Simulation summary

CuZn intermetallic [#221], antiphase boundary with (112) as its boundary plane, R = 1/2[11-1]
functional: DFT-r2SCAN
remark: this method missed its lab check
fault energy: 125 mJ/m²

AlP [F-43m], antiphase boundary on (110), after sliding sideways from the ideal structure
functional: LDA on r2SCAN geometries
remark: not checked against measurements
fault energy: 1039 mJ/m²

silicon carbide [#216], coherent twin interface on the (111) plane, rotation twin, p = 10×10²⁰ cm⁻³
functional: DFT-r2SCAN
remark: not checked against measurements
fault energy: -4.8 mJ/m²

cadmium telluride [#216], coherent twin interface on the (111) plane, rotational twin, 2% biaxial compressive strain in-plane
functional: PBEsol on r2SCAN geometries
remark: not checked against measurements
fault energy: 4.5 mJ/m²

boron nitride [#216], coherent twin interface on the (111) plane, rotation twin, p = 10×10²⁰ cm⁻³
functional: HSE06 on r2SCAN geometries
remark: not checked against measurements; the cell has little or no gap
fault energy: 93.6 mJ/m²

ISF on (111) in a chemically disordered fcc Al$_{0.917}$Li$_{0.083}$ alloy, no segregation
functional: RPBE on r2SCAN geometries
remark: the same calculation in r2SCAN missed its lab check
fault energy: 120 mJ/m²

titanium digermanide [#70], (001) stacking fault, displacement vector 1/4[110], lattice parameters b < a < c
functional: LDA on r2SCAN geometries
remark: the same calculation in r2SCAN missed its lab check
fault energy: 205 mJ/m²

ISF on (111) in a chemically disordered fcc Cu$_{0.917}$Pt$_{0.083}$ alloy, no segregation
functional: PBEsol on r2SCAN geometries
remark: the same calculation in r2SCAN missed its lab check
fault energy: 61.1 mJ/m²